Simulation summary

crystal; space group; method; elastic shear modulus [GPa]; elastic modulus [GPa]; negative ratio of transverse to axial strain; mass per unit volume [g/cm3]; inverse volume compressibility [GPa]; elastic anisotropy index Aᵁ
PrAlH6; R-3m; r²SCAN; 52.2; 126; 0.21; 3.83; 71.1; 0.96
YMn6Sn6; P6/mmm; r²SCAN; 47.4; 112; 0.18; 7.35; 57.1; 0.07